## CuCoWTi in Pmmm, orthorhombic, ε_[001] = +1%, uniaxial
r2SCAN results
density of states within about 0.2 eV of the Fermi energy: 0.837 states/eV per atom
average Fermi velocity: 3.939 10⁵ m/s

## Ca₂SrBaP₂O in I4mm, tetragonal, ε_[001] = +0.5%, uniaxial
r2SCAN results
strain energy: 0.160 meV atom⁻¹
uniaxial stress (tension positive): 0.411 GPa

## Ag₄Rh in I4/m, tetragonal, uniaxial strain ∥ [001]: +2.4%, transverse dimensions constant
PBEsol results
lowest zone-centre optic mode frequency (negative when imaginary): 108.9 cm⁻¹

## quartz-type AlAsO₄, +0.75% biaxial strain parallel to (0001)
r2SCAN results
lowest zone-centre optic mode frequency (negative when imaginary): 48.89 cm⁻¹

## Cd₃Mg₃Se₅Te in P3m1, trigonal, ε_[0001] = -2.4%, uniaxial
mBJ results
calculated E_g^dir: 1.771 eV

## Hf₅C in R3̄m, rhombohedral
r2SCAN+D3(BJ) results
V/N: 19 Å³ per atom

## SnZnCu₂S₄ in I4̄, tetragonal, +1.2% biaxial strain parallel to (001)
HISS results
calculated E_g^dir: 2.053 eV
strain energy: 1.526 meV atom⁻¹
average in-plane normal stress (+ tensile, − compressive): 1.010 GPa

## In₂TlCsBr₄ in P2/m, monoclinic, using the CsTlIn₂I₄ cell parameters
HSE06 results
calculated E_g: 3.3 eV

## AlInTe₃ in Cmc2₁, orthorhombic
r2SCAN results
remark: doubtful: it includes the strain energy of another functional's geometry
heat of formation: -0.5 eV/atom

## Ni₂B in I4/mcm, tetragonal, under 8 GPa pressure
PBEsol+DMFT results
highest long-lived on-site d-electron moment in the paramagnetic (PM) phase: 0.070 μ_B
maximum instantaneous local moment of a d shell: 1.036 μ_B
quasi-particle mass in units of the bare band mass: 1.339

## Al₃CoTi₂ in P4/mmm, tetragonal
r2SCAN results
density of states within about 0.2 eV of the Fermi energy: 0.719 states/eV per atom

## KLiMgS2 in I-4m2
TASK results
hole effective mass (harmonic mean over directions): 1.236 m0